First-principles data

Al/Ta co-substituted Pca2₁ HfO<sub>2</sub> (Al on 3.12% of cation sites, Ta on 3.12% of cation sites), stress-free, one quasi-random Hf30AlTaO64 cell, single domain, axis 1 the long one and 3 along the polarization as counted from fluorite by HSE (remark: not checked against measurements) -> elastic constant C44 95 GPa, elastic constant C55 84 GPa, elastic constant C66 127 GPa
vacuum-separated HfO<sub>2</sub> (011) slab containing 8 cation planes and constructed from the non-centrosymmetric orthorhombic structure (space group Pca2_1), polar axis c, with 2 × (OH⁻ added on the positive face and H⁺ added on the negative face) per 37 Å² cell by r²SCAN+rVV10 (remark: not checked against measurements; it may have no barrier to the lower form; only metastable) -> effective coordination number in cation layer 7 (counted from the polarization's positive face) 6.2, effective coordination number in cation layer 8 (counted from the polarization's positive face) 5.1